Computed values

According to DFT (r2SCAN), H in an interstitial position (H(i)) in 3C-SiC (F-43m) (net charge +1 e) (remark: rough, as an atom is too loosely held to be harmonic; its structure depends on the supercell's size) has a k_stretch(H–C) for the nearest C of 24.7 eV/Å², a k_stretch(H–Si) for the nearest Si of 5.2 eV/Å², a bond-stretching force constant between hydrogen and each of its 2nd to 3rd closest silicon atoms of 3.0 eV/Å², a bond-stretching force constant between hydrogen and its 2nd closest carbon atom of 0.2 eV/Å² and a H–C stretching force constant for the 3rd to 4th nearest C atoms of 0.0 eV/Å².